{"compound": "Ge5Si9C2", "space_group": "Pmm2", "method": "HSE12s", "near-Fermi-level density of states (DOS, window half-width ≈ 0.4 eV) [states/eV per atom]": 0.014}
{"compound": "Ta-Pd compound TaPd3", "space_group": "P2_1/m", "system": "substitutional Cu on the Pd site (CuPd) (site 4 of 4), 1 in every 24 substituted", "method": "WC", "near-Fermi-level density of states (DOS, window half-width ≈ 0.4 eV) [states/eV per atom]": 0.450}
{"compound": "titanium nitride Ti6N", "space_group": "C2/m", "system": "substitutional Hf on the Ti site (HfTi), 1 in every 24 substituted", "method": "r²SCAN+SOC", "near-Fermi-level density of states (DOS, window half-width ≈ 0.4 eV) [states/eV per atom]": 0.829}
{"compound": "Mg-Au-Ag compound Mg3AuAg2", "space_group": "P-3m1", "system": "neutral Ag vacancy (VAg) (site 1 of 3), 36-atom simulation cell", "method": "DFT-PBEsol", "remark": "doubtful", "near-Fermi-level density of states (DOS, window half-width ≈ 0.4 eV) [states/eV per atom]": 0.275}
{"compound": "Ca-Mg-La compound CaMg6La", "space_group": "P-6m2", "method": "DFT-r2SCAN", "near-Fermi-level density of states (DOS, window half-width ≈ 0.4 eV) [states/eV per atom]": 0.700}
{"compound": "ordered ScSe0.5S0.5", "space_group": "P6_3/mmc", "method": "DFT-PBEsol", "near-Fermi-level density of states (DOS, window half-width ≈ 0.4 eV) [states/eV per atom]": 0.384, "G_VRH [GPa]": 60.33, "Young's modulus E in the Hill approximation [GPa]": 151.2, "elastic tensor component C11 [GPa]": 157.5, "elastic tensor component C12 [GPa]": 66.99, "elastic tensor component C13 [GPa]": 73.00}
{"compound": "scandium tungsten carbide Sc2W2C3", "space_group": "P-1", "system": "substitutional Ta on the W site (TaW), 1 in every 10 substituted", "method": "DFT-r2SCAN", "near-Fermi-level density of states (DOS, window half-width ≈ 0.4 eV) [states/eV per atom]": 0.315}
{"compound": "Ba2Rh3PdSb4", "space_group": "P-4m2", "method": "DFT-r2SCAN", "near-Fermi-level density of states (DOS, window half-width ≈ 0.4 eV) [states/eV per atom]": 0.603}
{"compound": "hafnium iron arsenide Hf6FeAs2", "space_group": "P-62m", "method": "DFT-r2SCAN", "near-Fermi-level density of states (DOS, window half-width ≈ 0.4 eV) [states/eV per atom]": 0.746, "G_VRH [GPa]": 82.75, "Young's modulus E in the Hill approximation [GPa]": 208.5, "elastic tensor component C11 [GPa]": 243.4, "elastic tensor component C12 [GPa]": 105.0, "elastic tensor component C44 [GPa]": 104.1}
{"compound": "barium niobium silver oxide BaNb6AgO9", "space_group": "Pmm2", "system": "middle dopant pair", "method": "DFT-HSE06", "near-Fermi-level density of states (DOS, window half-width ≈ 0.4 eV) [states/eV per atom]": 0.167}
{"compound": "strontium palladium zinc phosphide Sr2Pd4ZnP3", "space_group": "P-4m2", "system": "substitutional Cd on the Pd site (CdPd) (site 1 of 3), 1 in every 16 substituted", "method": "r²SCAN+rVV10", "near-Fermi-level density of states (DOS, window half-width ≈ 0.4 eV) [states/eV per atom]": 0.425}
{"compound": "Mg-La-Pd compound Mg10LaPd2", "space_group": "P-1", "system": "neutral Pd vacancy (VPd), 26-atom simulation cell", "method": "AM05", "near-Fermi-level density of states (DOS, window half-width ≈ 0.4 eV) [states/eV per atom]": 0.549}